## bare Mo(110) slab, one impact of a neutral 25 eV H atom, normal incidence, impact parameter 0.87 Å to a topmost Mo and 0.84 Å to a second Mo 2.1 Å below the top, T = 0 K, at maximum force on the projectile
r2SCAN molecular dynamics results
remark: one trajectory, not a mean; leaves out the loss to the electrons, which may be larger
F_projectile: 112.1 eV/Å
distance between the projectile and the nearest Mo atom: 0.81 Å
projectile KE: 2.34 eV

## Cl/Si(100)-(2×1) (two Cl per dimer, one on each atom), one impact of a neutral 50 eV Ar atom, incident at 30° from the normal, on a line that passes 1.19 Å from Cl 1.9 Å above the top and 1.03 Å from Si 1.2 Å below the top, slab at 0 K, at the moment of the greatest force on the projectile
r2SCAN molecular dynamics results
remark: one trajectory, not a mean
F_projectile: 32.3 eV/Å
distance between the projectile and the nearest Cl atom: 1.63 Å
projectile position along the inward surface normal, with the highest host atom as zero: -3.18 Å
projectile KE: 34.52 eV

## rearranged form of amorphous Al2O3 with F, one impact of a neutral 35 eV Ar atom, incident along the normal, aimed at a point 0.1 Å from the middle of the widest gap between the top atoms, on a line that passes 0.39 Å from Al 1.4 Å below the top and 1.55 Å from O 0.9 Å below the top, slab at 0 K, at the moment of the greatest force on the projectile
r2SCAN molecular dynamics results
remark: one trajectory, not a mean; a learned potential made the glass
F_projectile: 62.5 eV/Å
distance between the projectile and the nearest Al atom: 1.44 Å
projectile position along the inward surface normal, with the highest host atom as zero: 0.11 Å
projectile KE: 10.23 eV

## bare W(100) slab, one impact of a neutral 25 eV He atom, normal incidence, impact line 1.86 Å from one top W atom and 1.99 Å from another top W atom, slab at 0 K, at peak force on the projectile
r2SCAN molecular dynamics results
remark: one trajectory, not a mean
F_projectile: 83.2 eV/Å
distance between the projectile and the nearest W atom: 1.04 Å
projectile position along the inward surface normal, with the highest host atom as zero: 3.91 Å
projectile KE: 0.72 eV

## fluorinated monoclinic HfO2(-111) surface with 18.3 F atoms per nm², one impact of a neutral 50 eV Xe atom, normal incidence, aimed 0.1 Å from the highest Hf atom, on a line passing 0.54 Å from an F 1.8 Å above the top and 0.10 Å from an Hf at the top, slab at 0 K, at the moment of greatest force on the projectile
r2SCAN molecular dynamics results
remark: one trajectory, not a mean
F_projectile: 44.7 eV/Å
distance between the projectile and the nearest Hf atom: 1.94 Å
projectile position along the inward surface normal, with the highest host atom as zero: -1.57 Å
projectile KE: 6.12 eV

## monolayer of MoS2, one impact of a neutral 50 eV Ar atom, incident at 75° from the normal, on a line that passes 1.18 Å from S at the top and 0.63 Å from S at the top, slab at 0 K, at the moment of the greatest force on the projectile
r2SCAN molecular dynamics results
remark: one trajectory, not a mean
F_projectile: 14.7 eV/Å
distance between the projectile and the nearest S atom: 1.88 Å
projectile position along the inward surface normal, with the highest host atom as zero: -1.71 Å
projectile KE: 42.85 eV

## rearranged form of amorphous SiO2 with F, one impact of a neutral 25 eV H atom, incident along the normal, on a line that passes 0.56 Å from F 1.4 Å below the top and 0.92 Å from Si 2.3 Å below the top, slab at 0 K, at the moment of the greatest force on the projectile
r2SCAN molecular dynamics results
remark: one trajectory, not a mean; a learned potential made the glass
F_projectile: 93.3 eV/Å
distance between the projectile and the nearest O atom: 0.58 Å
projectile position along the inward surface normal, with the highest host atom as zero: 2.97 Å
projectile KE: 1.35 eV

## rearranged form of bare β-Si3N4(0001), one impact of a neutral 50 eV Ar atom, incident at 75° from the normal, on a line that passes 1.55 Å from N 0.5 Å below the top and 1.64 Å from Si 0.9 Å below the top, slab at 0 K, at the moment of the greatest force on the projectile
r2SCAN molecular dynamics results
remark: one trajectory, not a mean
F_projectile: 14.1 eV/Å
distance between the projectile and the nearest N atom: 1.88 Å
projectile position along the inward surface normal, with the highest host atom as zero: -0.99 Å
projectile KE: 43.51 eV